Calculated properties

1. orthorhombic MgHN (110) in Ama2, No. 40, film thickness 7.0 Å: HISS conduction band minimum below the vacuum level 1.84 eV
2. monoclinic Pt₂S₃Se in C2/m, No. 12, nanosheet, number of layers: 2: LDA conduction band minimum below the vacuum level 4.94 eV
3. Sr2OsH6 in Fm-3m, (110) surface, 10.7 Å film: AM05 conduction band minimum below the vacuum level 1.25 eV
4. ScGaN2 in R-3m, (10-10) surface, 3.6 Å film: HSE06 conduction band minimum below the vacuum level 2.99 eV
5. orthorhombic TiZr₂HfO₈ (010) in Imm2, No. 44, film thickness 10.1 Å: HSE06 (remark: doubtful: a label or description may not fit the structure that was computed) conduction band minimum below the vacuum level 4.47 eV
6. rhombohedral ZrSHBr in R3m, No. 160, nanosheet, 1 ML: r2SCAN+D3(BJ) (remark: doubtful) conduction band minimum below the vacuum level 4.57 eV
7. trigonal Zn₃S₂Se (101̄0) in P31m, No. 157, film thickness 17.3 Å: MS-B86bl conduction band minimum below the vacuum level 3.43 eV
8. AlGaSe₃, nanosheet: GAM conduction band minimum below the vacuum level 4.19 eV
9. ScNaK₂F₆, thin (100)-oriented layer, about 12 Å thick, with bromine in place of the outermost fluorine: PBEsol conduction band minimum below the vacuum level 3.36 eV
10. trigonal VCrRbCl₆ (112̄0) in P312, No. 149, film thickness 12.4 Å: LDA conduction band minimum below the vacuum level 4.85 eV
11. RbEuS2 in R-3m, (11-20) surface, 8.3 Å film: PBEsol conduction band minimum below the vacuum level 4.14 eV
12. orthorhombic CdMgS₂ (010) in Pna2₁, No. 33, film thickness 4.1 Å: r2SCAN conduction band minimum below the vacuum level 3.33 eV
13. MgCdZnTe3 in Imm2, (010) surface, 4.5 Å film: HISS conduction band minimum below the vacuum level 3.02 eV
14. orthorhombic cadmium orthosilicate (001) in Fddd, No. 70, film thickness 14.8 Å: HSE06 conduction band minimum below the vacuum level 4.75 eV
15. tetragonal VNbO₅ (100) in P4/nmm, No. 129, film thickness 10.2 Å: optPBE-vdW conduction band minimum below the vacuum level 5.52 eV
16. orthorhombic InMgBr₃ (010) in Pnma, No. 62, film thickness 5.9 Å: HSEsol conduction band minimum below the vacuum level 2.68 eV
17. BeCdZnTe3 in P3m1, (11-20) surface, 6.4 Å film: PBEsol conduction band minimum below the vacuum level 3.93 eV
18. BaSiTe3 in P-1, (100) surface, 22.6 Å film: PBEsol conduction band minimum below the vacuum level 3.43 eV
19. Ga3B2NP4 in R3m, (11-20) surface, 3.4 Å film: HISS+SOC conduction band minimum below the vacuum level 3.46 eV
20. monoclinic ZnHgMgTe₃ (010) in Cm, No. 8, film thickness 4.5 Å: HSE06 conduction band minimum below the vacuum level 3.11 eV
21. PdZnF6 in R-3, (11-20) surface, 7.5 Å film: r2SCAN+D3(BJ) conduction band minimum below the vacuum level 8.22 eV
22. NaF3 in R-3m, (11-20) surface, 5.6 Å film: HSE12 conduction band minimum below the vacuum level 4.76 eV
23. NbSe2I2 in C2/m, sheet, 2 layers: LDA conduction band minimum below the vacuum level 4.30 eV
24. NaBH3 in P-1, (010) surface, 12.7 Å film: r2SCAN conduction band minimum below the vacuum level 0.39 eV
25. monoclinic SnHf₃Se₈ in P2/m, No. 10, nanosheet, number of layers: 2: HSE06+D3 conduction band minimum below the vacuum level 5.70 eV
26. rhombohedral Zn₂Hg₃Te₅ (112̄0) in R3m, No. 160, film thickness 9.0 Å: HISS conduction band minimum below the vacuum level 3.80 eV
27. wurtsalt ZrZnN₂ (112̄0), film thickness 8.2 Å: LDA conduction band minimum below the vacuum level 2.63 eV
28. orthorhombic SnPbS₂ (010) in Pmmn, No. 59, film thickness 11.7 Å: r2SCAN conduction band minimum below the vacuum level 3.13 eV
29. monoclinic RhTeCl in C2/m, No. 12, nanosheet, number of layers: 3: r2SCAN+D3(BJ) conduction band minimum below the vacuum level 4.42 eV
30. monoclinic HgCdTe₂ in P2₁/c, No. 14, nanosheet, number of layers: 2: HSE12 conduction band minimum below the vacuum level 4.11 eV
31. monoclinic SnSrS₂ (010) in Cm, No. 8, film thickness 11.7 Å: PBEsol conduction band minimum below the vacuum level 2.62 eV
32. monoclinic HgSbTeI (010) in Cm, No. 8, film thickness 4.2 Å: HISS conduction band minimum below the vacuum level 3.25 eV